Calculated properties

| formula | space group | functional | result |
|---|---|---|---|
| orthorhombic NbNi2Pd | Pmmn | r²SCAN | principal EFG component Vzz at the Nb site 4.01 ×10²¹ V/m²; EFG asymmetry parameter η at the Nb site 0.21; absolute value of eQV_zz/h at the niobium nucleus 31.0 MHz; highest pure quadrupole resonance frequency of niobium 5.15 MHz; principal EFG component Vzz at the Ni site 1.51 ×10²¹ V/m²; EFG asymmetry parameter η at the Ni site 0.06 |
| orthorhombic Ti2NiCu3 | Fddd | r²SCAN | principal EFG component Vzz at the Ti site 1.97 ×10²¹ V/m²; EFG asymmetry parameter η at the Ti site 0.13; absolute value of eQV_zz/h at the titanium nucleus 11.8 MHz; highest pure quadrupole resonance frequency of titanium 2.52 MHz; principal EFG component Vzz at the Ni site 0.87 ×10²¹ V/m²; EFG asymmetry parameter η at the Ni site 0.49 |
| tetragonal Li2SrCeF8 | I-4 | r²SCAN | principal EFG component Vzz at the Sr site -3.37 ×10²¹ V/m²; EFG asymmetry parameter η at the Sr site 0.00; absolute value of eQV_zz/h at the strontium nucleus 24.8 MHz; highest pure quadrupole resonance frequency of strontium 4.14 MHz; principal EFG component Vzz at the Ce site -7.40 ×10²¹ V/m²; EFG asymmetry parameter η at the Ce site 0.00 |
| orthorhombic Y6MgRu5 | Immm | r²SCAN | principal EFG component Vzz at the Mg site 0.53 ×10²¹ V/m²; EFG asymmetry parameter η at the Mg site 0.22; absolute value of eQV_zz/h at the magnesium nucleus 2.57 MHz; highest pure quadrupole resonance frequency of magnesium 0.763 MHz |
| monoclinic MnZrSe4 | C2/m | r²SCAN+rVV10 | principal EFG component Vzz at the Mn site 1.29 ×10²¹ V/m²; EFG asymmetry parameter η at the Mn site 0.92; absolute value of eQV_zz/h at the manganese nucleus 10.3 MHz; highest pure quadrupole resonance frequency of manganese 2.76 MHz; principal EFG component Vzz at the Zr site -2.45 ×10²¹ V/m²; EFG asymmetry parameter η at the Zr site 0.26 |
| tetragonal Ba4MgZn3 | P4/mmm | r²SCAN | principal EFG component Vzz at the Ba site -0.35 ×10²¹ V/m²; EFG asymmetry parameter η at the Ba site 0.65; absolute value of eQV_zz/h at the barium nucleus 1.97 MHz; highest pure quadrupole resonance frequency of barium 1.05 MHz; principal EFG component Vzz at the Mg site -0.14 ×10²¹ V/m²; EFG asymmetry parameter η at the Mg site 0.00 |
| monoclinic Y4BiAs2Se | P2/m | r²SCAN+rVV10 | principal EFG component Vzz at the Bi site 2.27 ×10²¹ V/m²; EFG asymmetry parameter η at the Bi site 0.18; absolute value of eQV_zz/h at the bismuth nucleus 23.2 MHz; highest pure quadrupole resonance frequency of bismuth 3.86 MHz; principal EFG component Vzz at the Se site -2.56 ×10²¹ V/m²; EFG asymmetry parameter η at the Se site 0.39 |
| rhombohedral HgSnSe | R3m | r²SCAN+rVV10 | principal EFG component Vzz at the Sn site -15.2 ×10²¹ V/m²; EFG asymmetry parameter η at the Sn site 0.00; principal EFG component Vzz at the Se site 4.26 ×10²¹ V/m²; EFG asymmetry parameter η at the Se site 0.00 |
| Li2(O2)Br2 | C2/m | r²SCAN+rVV10 | principal EFG component Vzz at the Li site 0.043 ×10²¹ V/m²; EFG asymmetry parameter η at the Li site 0.17; absolute value of eQV_zz/h at the lithium nucleus 0.042 MHz; highest pure quadrupole resonance frequency of lithium 0.021 MHz; principal EFG component Vzz at the Br site -2.90 ×10²¹ V/m²; EFG asymmetry parameter η at the Br site 0.20 |
| NiRh6Zn | C2/m | r²SCAN | principal EFG component Vzz at the Ni site -4.18 ×10²¹ V/m²; EFG asymmetry parameter η at the Ni site 0.00; absolute value of eQV_zz/h at the nickel nucleus 16.4 MHz; highest pure quadrupole resonance frequency of nickel 8.19 MHz; principal EFG component Vzz at the Zn site 0.18 ×10²¹ V/m²; EFG asymmetry parameter η at the Zn site 0.92 |
| tetragonal Zr2TiPd | P4/mmm | r²SCAN | principal EFG component Vzz at the Zr site 0.80 ×10²¹ V/m²; EFG asymmetry parameter η at the Zr site 0.00; absolute value of eQV_zz/h at the zirconium nucleus 3.40 MHz; highest pure quadrupole resonance frequency of zirconium 1.02 MHz; principal EFG component Vzz at the Ti site 4.68 ×10²¹ V/m²; EFG asymmetry parameter η at the Ti site 0.00 |
| Y2Au4Zn5 | Fmmm | r²SCAN | principal EFG component Vzz at the Y site 11.8 ×10²¹ V/m²; EFG asymmetry parameter η at the Y site 0.08 |
| hexagonal Hf4AlC2Bi | P-6m2 | r²SCAN | principal EFG component Vzz at the Al site -5.47 ×10²¹ V/m²; EFG asymmetry parameter η at the Al site 0.00; absolute value of eQV_zz/h at the aluminum nucleus 19.4 MHz; highest pure quadrupole resonance frequency of aluminum 5.82 MHz; principal EFG component Vzz at the C site 0.19 ×10²¹ V/m²; EFG asymmetry parameter η at the C site 0.00 |
| orthorhombic RaCa2(CO3)2F2 | Cmcm | r²SCAN | principal EFG component Vzz at the Ra site 11.6 ×10²¹ V/m²; EFG asymmetry parameter η at the Ra site 0.62; principal EFG component Vzz at the Ca site -1.61 ×10²¹ V/m²; EFG asymmetry parameter η at the Ca site 0.39; absolute value of eQV_zz/h at the calcium nucleus 1.59 MHz; highest pure quadrupole resonance frequency of calcium 0.336 MHz |
| Cs4Y3NpTe8 | R-3m | r²SCAN+rVV10 | principal EFG component Vzz at the Y site -1.41 ×10²¹ V/m²; EFG asymmetry parameter η at the Y site 0.86 |
| rhombohedral FeCoIr3 | R3m | r²SCAN | principal EFG component Vzz at the Fe site -2.62 ×10²¹ V/m²; EFG asymmetry parameter η at the Fe site 0.00; principal EFG component Vzz at the Co site -1.46 ×10²¹ V/m²; EFG asymmetry parameter η at the Co site 0.00; absolute value of eQV_zz/h at the cobalt nucleus 14.8 MHz; highest pure quadrupole resonance frequency of cobalt 3.17 MHz |
| monoclinic Pr2ZnMnO6 | C2/m | r²SCAN+U | principal EFG component Vzz at the Zn site -0.98 ×10²¹ V/m²; EFG asymmetry parameter η at the Zn site 0.25; absolute value of eQV_zz/h at the zinc nucleus 2.88 MHz; highest pure quadrupole resonance frequency of zinc 0.853 MHz; principal EFG component Vzz at the Mn site -0.57 ×10²¹ V/m²; EFG asymmetry parameter η at the Mn site 0.66 |
| tetragonal CaLaSn6 | P4/mmm | r²SCAN | principal EFG component Vzz at the Ca site -0.02 ×10²¹ V/m²; principal EFG component Vzz at the La site 0.75 ×10²¹ V/m²; EFG asymmetry parameter η at the La site 0.00; absolute value of eQV_zz/h at the lanthanum nucleus 3.73 MHz; highest pure quadrupole resonance frequency of lanthanum 0.799 MHz |
| orthorhombic CuSbSe | Pnma | r²SCAN | principal EFG component Vzz at the Cu site 4.69 ×10²¹ V/m²; EFG asymmetry parameter η at the Cu site 0.47; absolute value of eQV_zz/h at the copper nucleus 24.9 MHz; highest pure quadrupole resonance frequency of copper 12.9 MHz; principal EFG component Vzz at the Sb site 21.4 ×10²¹ V/m²; EFG asymmetry parameter η at the Sb site 1 |
| monoclinic Zn2PdCl6 | C2/c | r²SCAN+rVV10 | principal EFG component Vzz at the Zn site -4.18 ×10²¹ V/m²; EFG asymmetry parameter η at the Zn site 0.35; absolute value of eQV_zz/h at the zinc nucleus 12.3 MHz; highest pure quadrupole resonance frequency of zinc 3.62 MHz |
| orthorhombic Ba2MnInSe5 | Cmc21 | r²SCAN+rVV10 | principal EFG component Vzz at the Mn site 1.43 ×10²¹ V/m²; EFG asymmetry parameter η at the Mn site 0.63; absolute value of eQV_zz/h at the manganese nucleus 11.4 MHz; highest pure quadrupole resonance frequency of manganese 3.22 MHz; principal EFG component Vzz at the In site 4.30 ×10²¹ V/m²; EFG asymmetry parameter η at the In site 0.63 |
| SnNS | P21/c | r²SCAN+rVV10 | principal EFG component Vzz at the S site -0.20 ×10²¹ V/m²; EFG asymmetry parameter η at the S site 0.68; absolute value of eQV_zz/h at the sulfur nucleus 0.342 MHz; highest pure quadrupole resonance frequency of sulfur 0.184 MHz |
| orthorhombic SrI2 | Pnma | r²SCAN+rVV10 | principal EFG component Vzz at the Sr site -1.60 ×10²¹ V/m²; EFG asymmetry parameter η at the Sr site 0.98; absolute value of eQV_zz/h at the strontium nucleus 11.8 MHz; highest pure quadrupole resonance frequency of strontium 1.81 MHz |
| monoclinic CsTlZnBr4 | P21/m | r²SCAN+rVV10 | principal EFG component Vzz at the Cs site 3.17 ×10²¹ V/m²; EFG asymmetry parameter η at the Cs site 0.20; absolute value of eQV_zz/h at the cesium nucleus 0.263 MHz; highest pure quadrupole resonance frequency of cesium 0.056 MHz; principal EFG component Vzz at the Tl site 7.71 ×10²¹ V/m²; EFG asymmetry parameter η at the Tl site 0.32 |
| monoclinic Ba2Au2In3 | C2/m | r²SCAN | principal EFG component Vzz at the Ba site -11.8 ×10²¹ V/m²; EFG asymmetry parameter η at the Ba site 0.83; absolute value of eQV_zz/h at the barium nucleus 67.4 MHz; highest pure quadrupole resonance frequency of barium 37.4 MHz |
| monoclinic PdGaTeO6 | C2/c | r²SCAN | principal EFG component Vzz at the Ga site 4.11 ×10²¹ V/m²; EFG asymmetry parameter η at the Ga site 0.36; absolute value of eQV_zz/h at the gallium nucleus 17.0 MHz; highest pure quadrupole resonance frequency of gallium 8.68 MHz; principal EFG component Vzz at the Te site -9.30 ×10²¹ V/m²; EFG asymmetry parameter η at the Te site 0.44 |
| tetragonal Mn6FeSnN2 | P4/mmm | r²SCAN | principal EFG component Vzz at the Fe site -2.23 ×10²¹ V/m²; EFG asymmetry parameter η at the Fe site 0.00; principal EFG component Vzz at the Sn site 6.05 ×10²¹ V/m²; EFG asymmetry parameter η at the Sn site 0.00; principal EFG component Vzz at the N site 0.06 ×10²¹ V/m²; EFG asymmetry parameter η at the N site 0.00 |
| trigonal CsNaThBr6 | P-31c | r²SCAN+rVV10 | principal EFG component Vzz at the Cs site -1.02 ×10²¹ V/m²; EFG asymmetry parameter η at the Cs site 0.00; absolute value of eQV_zz/h at the cesium nucleus 0.084 MHz; highest pure quadrupole resonance frequency of cesium 0.018 MHz; principal EFG component Vzz at the Na site -0.017 ×10²¹ V/m²; EFG asymmetry parameter η at the Na site 0.00 |
| GeNb3(PO4)6 | R3 | r²SCAN | principal EFG component Vzz at the Ge site 0.15 ×10²¹ V/m²; EFG asymmetry parameter η at the Ge site 0.00; absolute value of eQV_zz/h at the germanium nucleus 0.710 MHz; highest pure quadrupole resonance frequency of germanium 0.118 MHz |
| Li6TiI8 | R-3m | r²SCAN+U+rVV10 | principal EFG component Vzz at the Ti site 4.24 ×10²¹ V/m²; EFG asymmetry parameter η at the Ti site 0.01; absolute value of eQV_zz/h at the titanium nucleus 25.3 MHz; highest pure quadrupole resonance frequency of titanium 5.42 MHz |
| hexagonal YNi3Cu2 | P6/mmm | r²SCAN | principal EFG component Vzz at the Y site 5.12 ×10²¹ V/m²; EFG asymmetry parameter η at the Y site 0.00; principal EFG component Vzz at the Ni site 3.48 ×10²¹ V/m²; EFG asymmetry parameter η at the Ni site 0.68; absolute value of eQV_zz/h at the nickel nucleus 13.6 MHz; highest pure quadrupole resonance frequency of nickel 7.32 MHz |
| monoclinic Ta2NbSe4 | C2/m | r²SCAN | principal EFG component Vzz at the Ta site 0.58 ×10²¹ V/m²; EFG asymmetry parameter η at the Ta site 0.67; absolute value of eQV_zz/h at the tantalum nucleus 44.4 MHz; highest pure quadrupole resonance frequency of tantalum 9.07 MHz; principal EFG component Vzz at the Nb site -1.61 ×10²¹ V/m²; EFG asymmetry parameter η at the Nb site 0.79 |